Computed values

The Be-Be pair (Be_Ga–Be_Ga) in β-Ga2O3 (charge -1, spin 1/2, on the Ga site with 4 O at a mean 1.84 Å and the Ga site with 4 O at a mean 1.84 Å, about Cs symmetry, nucleus: Ga with 6 O at 1.94 to 2.06 Å, 3.22 Å from the atom with the most spin) was studied in HSE06 hybrid DFT (remark: the isotropic part lacks core polarization), where its principal ⁶⁹Ga hyperfine value (smallest in size) equals -0.87 MHz, its principal ⁶⁹Ga hyperfine value (middle in size) equals -2.49 MHz and its principal ⁶⁹Ga hyperfine value (largest in size) equals -2.55 MHz.